When Sc4Rh7Ge6 (Im-3m) is calculated with HSE06 hybrid DFT, the density of states within about 0.4 eV of the Fermi level is 0.331 states/eV per atom.
When Pd substituting for Ni (next to 8 Ni and 4 Pt) in PtNi2 (C2/m) (1 in 24) is calculated with DFT (PBEsol), the density of states within about 0.4 eV of the Fermi level is 1.496 states/eV per atom, the spin polarisation near the Fermi level is -45.19 %, the net spin moment of the cell is 19.9 μB and the largest spin moment on one atom is 0.729 μB.
When Ti-site Mn (Mn_Ti) in γ-TiCu (P4/nmm, tetragonal) (1/16 substitution) is calculated with r2SCAN+rVV10, the density of states within about 0.4 eV of the Fermi level is 0.575 states/eV per atom, the spin polarisation near the Fermi level is 7.18 %, the net spin moment of the cell is 2.11 μB and the largest spin moment on one atom is 3.689 μB.
We ran OFR2 on a neutral missing Co atom (V_Co) in CoPdSi₄ (R3̄m, rhombohedral) (24 atoms/cell) and found that its density of states within about 0.4 eV of the Fermi level is 0.255 states/eV per atom.
We ran r2SCAN meta-GGA on Mg-site Re (Re_Mg) in magnesiocoulsonite (MgV₂O₄) (1/4 substitution) (remark: not the ground state) and found that its density of states within about 0.4 eV of the Fermi level is 0.419 states/eV per atom, its spin polarisation near the Fermi level is 95.69 %, its net spin moment of the cell is 17 μB and its largest spin moment on one atom is 2.062 μB.
We ran HSE06 hybrid DFT on TiVSi₄ (C2/m, monoclinic) and found that its density of states within about 0.4 eV of the Fermi level is 0.307 states/eV per atom.
We ran r2SCAN meta-GGA on Pd-site Pb (Pb_Pd) in cubic PdSe₂ (1/8 substitution) and found that its density of states within about 0.4 eV of the Fermi level is 0.533 states/eV per atom.
When a neutral interstitial C atom (Cᵢ) in CaPtSn (P31m, trigonal) (27 atoms/cell) is calculated with DFT-LDA, the density of states within about 0.4 eV of the Fermi level is 0.482 states/eV per atom.
We ran N12 on NbAu2 (P6/mmm) and found that its density of states within about 0.4 eV of the Fermi level is 0.386 states/eV per atom.
When ScCu2O4 (C2/c) is calculated with vdW-DF2 (remark: doubtful: the cells may differ in a second way, such as a distortion that only some of them made, so their differences needn't come from the stated change), the density of states within about 0.4 eV of the Fermi level is 0.393 states/eV per atom, the spin polarisation near the Fermi level is 32.17 % and the largest spin moment on one atom is 0.240 μB.
We ran HSE06 hybrid DFT on Pb substituting for Al (site 1 of 2) in Ni9Al3C (P4/mmm) (16.7% Pb) (remark: doubtful: the average over energy may be far from the value at the Fermi level itself, and can even change the other way) and found that its density of states within about 0.4 eV of the Fermi level is 0.363 states/eV per atom.
We ran rev-vdW-DF2 on HfSb2 (Pnnm) and found that its density of states within about 0.4 eV of the Fermi level is 0.292 states/eV per atom.
When Nb₂O₂F₃ (C2/c, monoclinic) is calculated with HSE06 hybrid DFT, the density of states within about 0.4 eV of the Fermi level is 0.349 states/eV per atom.
We ran DFT (PBEsol) on Sn-site Ge (Ge_Sn) in SrAuZn₂Sn (I4mm, tetragonal) (with 11.1% germanium) and found that its density of states within about 0.4 eV of the Fermi level is 0.354 states/eV per atom.
When HfTiTe4 (P2/m) is calculated with optB88-vdW, the density of states within about 0.4 eV of the Fermi level is 0.464 states/eV per atom.
We ran optB88-vdW on Sb-site Pb (Pb_Sb) in Sc₄CuC₂Sb (P6̄m2, hexagonal) (1/4 substitution) (remark: doubtful: the cells may differ in a second way, such as a distortion that only some of them made, so their differences needn't come from the stated change) and found that its density of states within about 0.4 eV of the Fermi level is 0.505 states/eV per atom.
When Ru-site Ni (Ni_Ru) in Sr₂RuNbO₆ (Fm3̄m, cubic) (1/4 substitution) is calculated with DFT (PBEsol), the density of states within about 0.4 eV of the Fermi level is 0.383 states/eV per atom, the spin polarisation near the Fermi level is -13.64 %, the net spin moment of the cell is 3.419 μB and the largest spin moment on one atom is 1.579 μB.
We ran GAM on Mg-site Ca (Ca_Mg) (next to 1 Bi, 1 In and 10 Mg) in Mg₁₄InBi (P6̄m2, hexagonal) (1/42 substitution) and found that its density of states within about 0.4 eV of the Fermi level is 0.455 states/eV per atom.
We ran HSE06 hybrid DFT on Mg₂RhGa (P6₃/mmc, hexagonal) and found that its density of states within about 0.4 eV of the Fermi level is 0.449 states/eV per atom.
When a neutral Rh-on-Mg antisite (next to 3 Ag, 4 Au, 6 Mg and 1 Rh) in Mg4RhAu2Ag (R-3m) (32-atom cell) is calculated with HSE06 hybrid DFT, the density of states within about 0.4 eV of the Fermi level is 0.313 states/eV per atom.
When Zn substituting for Pt in TiCoPtCu (Pmmm) (1 in 8) is calculated with HSE06 hybrid DFT, the density of states within about 0.4 eV of the Fermi level is 0.374 states/eV per atom.
We ran DFT-LDA on Fe3Al (Fm-3m) and found that its density of states within about 0.4 eV of the Fermi level is 1.106 states/eV per atom, its spin polarisation near the Fermi level is -24.78 % and its largest spin moment on one atom is 2.319 μB. Measurements on it find an ordered moment of 1.46 μB (for Fe, Fe II site, average).
We ran r2SCAN meta-GGA on Ca₂RuIrSn₄ (Amm2, orthorhombic) and found that its density of states within about 0.4 eV of the Fermi level is 0.433 states/eV per atom.
We ran DFT (PBEsol) on Cr-site Bi (Bi_Cr) (site 2 of 2) in Cr₂MoVO₆ (R3, rhombohedral) (1/8 substitution) and found that its density of states within about 0.4 eV of the Fermi level is 0.358 states/eV per atom, its spin polarisation near the Fermi level is -61.01 %, its net spin moment of the cell is 1.002 μB and its largest spin moment on one atom is 2.000 μB.
We ran DFT (PBEsol) on a neutral Ge vacancy in CaZnGe (P63/mmc) (24-atom cell) and found that its density of states within about 0.4 eV of the Fermi level is 0.346 states/eV per atom.
When Y₄SnSbSeS (P2/m, monoclinic) is calculated with vdW-DF2, the density of states within about 0.4 eV of the Fermi level is 0.341 states/eV per atom and the energy of mixing from Y4SnSbSe2 and Y4SnSbS2 in the P2/m structure is 1.107 meV/atom.
We ran rMS-RPBEl on D019 Fe₃Ga and found that its density of states within about 0.4 eV of the Fermi level is 0.630 states/eV per atom, its spin polarisation near the Fermi level is -26.69 % and its largest spin moment on one atom is 2.308 μB. As measured, Fe3Ga (Fm-3m) has an ordered moment of 1.5 μB (for Fe, 298 K, site A).
We ran optB88-vdW on a neutral missing W atom (V_W) (6-fold site) in Ta₂W₂S₇Te (P1, triclinic) (24 atoms/cell) (remark: doubtful: the cell, or its vacuum, may be too small for this result) and found that its density of states within about 0.4 eV of the Fermi level is 0.359 states/eV per atom.
We ran HISS on Ti6Cu4InPb5 (Amm2) and found that its density of states within about 0.4 eV of the Fermi level is 0.457 states/eV per atom.
When a neutral missing Pd atom (V_Pd) (site 2 of 5) in Mg₃Pd₁₂Ag (P4/mmm, tetragonal) (32 atoms/cell) is calculated with r2SCAN meta-GGA, the density of states within about 0.4 eV of the Fermi level is 0.796 states/eV per atom.
We ran rVV10 on a neutral P self-interstitial (Pᵢ) in Ti₄P₃ (I4̄3d, cubic) (28 atoms/cell) and found that its density of states within about 0.4 eV of the Fermi level is 0.699 states/eV per atom.
We ran HSEsol on Ca-site Hf (Hf_Ca) in Ca₂YPt₉ (C2/m, monoclinic) (1/6 substitution) and found that its density of states within about 0.4 eV of the Fermi level is 0.527 states/eV per atom.